Simulation summary

| formula | symmetry | system | method | remark | result | observed |
|---|---|---|---|---|---|---|
| bcc niobium | - | - | DFT (PBE) | - | density of states within about 0.2 eV of the Fermi level 1.556 states/eV per atom; mean Fermi velocity 5.490 10⁵ m/s | - |
| rhombohedral RuIrSi₄ | R3̄m | - | DFT (PBE) | - | density of states within about 0.2 eV of the Fermi level 0.398 states/eV per atom | - |
| cubic tungsten trisulfide | Pm3̄m | - | RPBE | - | density of states within about 0.2 eV of the Fermi level 0.681 states/eV per atom; mean Fermi velocity 4.929 10⁵ m/s; shear modulus (Hill average) 42.12 GPa; Young's modulus (Hill average) 109.6 GPa; elastic constant C11 207.3 GPa; elastic constant C12 33.95 GPa | - |
| rhombohedral KRbCr₂O₃ | R3̄m | at 3 GPa | PBEsol+U | - | density of states within about 0.2 eV of the Fermi level 0.420 states/eV per atom; spin polarisation near the Fermi level 68.37 %; largest spin moment on one atom 3.368 μB | - |
| orthorhombic MnFePtPd₅ | Pmmm | - | LAK | - | density of states within about 0.2 eV of the Fermi level 0.543 states/eV per atom; spin polarisation near the Fermi level -47.12 %; largest spin moment on one atom 4.120 μB | - |
| monoclinic SnSi₃C₂Ge₂ | Pm | at 20 GPa | GFN1-xTB (tight binding) | doubtful: it relaxed to a cell whose proportions differ from the given one's by over 8% | density of states within about 0.2 eV of the Fermi level 0.191 states/eV per atom | - |
| siderite (iron carbonate) | - | -0.8% biaxial strain parallel to (0001) | DFT-LDA | - | density of states within about 0.2 eV of the Fermi level 1.016 states/eV per atom; spin polarisation near the Fermi level -100 %; largest spin moment on one atom 3.551 μB | unstrained FeCO3 (calcite type, R-3c): ordered moment 5 μB (for Fe, neutron diffraction) |
| monoclinic Ti₂PtPdSi₄ | Pm | -1.2% biaxial strain parallel to (100) | revPBE | - | density of states within about 0.2 eV of the Fermi level 0.411 states/eV per atom | - |
| monoclinic Pt₃NiGe₂Si₂ | Pm | under biaxial strain of +1.6% in the (010) plane, other dimensions fixed | vdW-DF-cx | - | density of states within about 0.2 eV of the Fermi level 0.304 states/eV per atom; energy relative to the unstrained cell 8.277 meV/atom; mean in-plane stress, positive in tension 5.231 GPa | - |
| tetragonal ScGaAl₂As₄ | I4/mmm | - | DFT (PBE) | - | density of states within about 0.2 eV of the Fermi level 0.398 states/eV per atom | - |
| MoSiC2 | P3m1 | - | DFT-LDA | - | density of states within about 0.2 eV of the Fermi level 0.410 states/eV per atom | - |
| Co2GeSi | Pmn21 | - | revPBE | - | density of states within about 0.2 eV of the Fermi level 0.511 states/eV per atom; spin polarisation near the Fermi level -24.85 %; largest spin moment on one atom 0.314 μB | - |
| NbWS2Se2 | Cm | - | GFN1-xTB (tight binding) | - | density of states within about 0.2 eV of the Fermi level 0.663 states/eV per atom | - |
| monoclinic InNbS₂Se₂ | Pm | -0.75% strain applied along the [001] axis | PBE+rVV10L | - | density of states within about 0.2 eV of the Fermi level 0.266 states/eV per atom | - |
| trigonal PbGe₂C | P3m1 | at 2 GPa | SCAN | - | density of states within about 0.2 eV of the Fermi level 0.439 states/eV per atom; mean Fermi velocity 7.598 10⁵ m/s | - |
| tetragonal SmSbTe | P4/nmm | sheared by +0.75% between the [110] and [001] axes | DFT (r2SCAN) | - | density of states within about 0.2 eV of the Fermi level 0.987 states/eV per atom; spin polarisation near the Fermi level 56.28 %; largest spin moment on one atom 5.154 μB | - |
| tetragonal zirconium diselenide | I4₁/amd | - | DFT-LDA | - | density of states within about 0.2 eV of the Fermi level 0.103 states/eV per atom | - |
| Sn4SiGe5 | Imm2 | -1.5% biaxial strain in the (001) plane | rev-vdW-DF2 | - | density of states within about 0.2 eV of the Fermi level 0.092 states/eV per atom | - |
| orthorhombic RuNbO₄ | Cmmm | +0.8% biaxial strain parallel to (100) | DFT (PBE) | - | density of states within about 0.2 eV of the Fermi level 0.650 states/eV per atom; largest spin moment on one atom 0.025 μB | - |
| tetragonal La₂NiSiO₆ | P4/mmm | - | DFT (PBE) | - | density of states within about 0.2 eV of the Fermi level 0.183 states/eV per atom; spin polarisation near the Fermi level -49.92 %; largest spin moment on one atom 0.505 μB | - |
| CaF2-type PtGa₂ | - | - | vdW-DF-cx | - | density of states within about 0.2 eV of the Fermi level 0.411 states/eV per atom; mean Fermi velocity 10.05 10⁵ m/s | - |
| cubic La₂NiMnS₆ | Fm3̄m | at 7.5 GPa | DFT (PBEsol) | - | density of states within about 0.2 eV of the Fermi level 0.311 states/eV per atom; spin polarisation near the Fermi level -12.51 %; largest spin moment on one atom 2.747 μB | - |
| CeHgSn | P63mc | - | DFT (PBEsol) | doubtful | density of states within about 0.2 eV of the Fermi level 2.426 states/eV per atom | - |
| Ge2Au2Te5 | P-3m1 | on the lattice of Ge2Ga2Te5 | DFT-LDA | doubtful | density of states within about 0.2 eV of the Fermi level 0.500 states/eV per atom | - |